First-principles data

ωB97M-V//r²SCAN+rVV10 predicts that the reaction O-H* + InMe3 → O-InMe2* + CH4 (first ligand exchange) on AlN(10-10) surface terminated by one OH per top-layer Al and one H per top-layer N (surface cell area 0.93 nm²) (remark: r2SCAN+rVV10 missed its lab check on barriers) has an activation barrier (from the adsorbed state) of 0.74 eV, a transition-state energy (relative to the separated reactants) of -0.24 eV, a reverse barrier (from the adsorbed products) of 1.70 eV and an overall barrier (largest rise from any state to a later one, desorption included) of 0.74 eV. HSE predicts that an O vacancy near the interface of orthorhombic HfO2(100) on amorphous SiO2 (3.0 Å into the orthorhombic HfO2 from interface 1, at a site bonded to 4 Hf) (remark: one site in one model; this method missed its lab check) has an effective correlation energy U (charge +1) of 0.10 eV, an effective correlation energy U (charge 0) of 1.30 eV and an effective correlation energy U (charge -1) of -0.17 eV.